DFT results

- NaBeN (No. 64): HSE06 calculated band gap 2.39 eV
- Cs2MnP2O7 (No. 59): r2SCAN+U magnetization M 0.00 Bohr magnetons per atom